Compound & Space group & System & Functional & Remark & Result & observed \\
\hline
LaAu$_3$O$_4$ & Pm$\bar{3}$n & - & SevenNet-0 (machine-learned potential) & - & atomic volume 15 Å3/atom & - \\
LaMoN2 & R-3m & - & r2SCAN & - & atomic volume 13 Å3/atom & - \\
Rb$_2$WClI$_2$Br$_3$ & Fmm2 & +1% uniaxial strain along [100], other dimensions held & r2SCAN & - & nearest-neighbor distance averaged over all atoms 2.821 Å; min. Rb–1NN distance 3.787 Å; distance from Rb to its farthest first-shell neighbor 3.910 Å & - \\
Fe$_3$Co$_4$Pd & Pm & +0.75% biaxial strain in the (001) plane & PET-OMat-S (machine-learned potential) & - & atomic volume 12 Å3/atom & - \\
Cs$_2$CaZn$_2$S$_4$ & C2/m & on the lattice of Cs2CaCd2S4 & PBEsol & - & calculated energy band gap 2.3 eV & - \\
cubic CsPbBr$_3$ & Pm$\bar{3}$m & - & PBEsol & - & lattice constant a 5.868 Å; density ρ 4.766 g/cm³; nearest-neighbor distance averaged over all atoms 3.177 Å & a = 5.874 Å (perovskite, high-temperature form); CsPbBr3 (orthorhombic, Pnma): density = 4.86 g/cm³ \\
TiNAt & Pmmn & - & vdW-DF2 & - & polycrystalline shear modulus in the Voigt-Reuss-Hill approximation 20.76 GPa; E$_{Hill}$ 52.41 GPa; Poisson's ratio from the Hill-averaged bulk and shear moduli 0.262 & - \\
AuAsSe & P2$_1$/m & at 1.5 GPa & optB88-vdW & doubtful & density of states within about 0.2 eV of the Fermi energy 0.432 states/eV per atom & - \\
CuInSe2 & Ima2 & C2 order & r2SCAN & - & E$_f$ -0.5 eV per atom & CuInSe2 (I-42d): formation enthalpy = -200 kJ/mol \\
AuGaSTe & P3m1 & - & HSE06+D3(BJ) & - & calculated energy band gap 0.0 eV & - \\
VTi2Si3C6 & P3m1 & at 4 GPa & WC & - & density of states within about 0.4 eV of the Fermi energy 0.302 states/eV per atom & - \\
BaPbTi2O6 & Amm2 & - & revTPSS & doubtful & average electron effective mass 0.73 mₑ & - \\
ZnN & F$\bar{4}$3m & - & SevenNet-0 (machine-learned potential) & - & incompressibility 130 GPa & - \\
Ba$_2$SrY$_3$Ag$_3$Ga$_3$ & Imm2 & - & SevenNet-0 (machine-learned potential) & - & atomic volume 28 Å3/atom & - \\
ZrMo2O8 & C2/m & +1.6% uniaxial strain along [001] & r2SCAN & - & calculated minimum direct band gap 3.462 eV & - \\
B20 PtAl & - & -0.8% uniaxial strain along [001] & WC & - & density of states within about 0.2 eV of the Fermi energy 0.207 states/eV per atom & - \\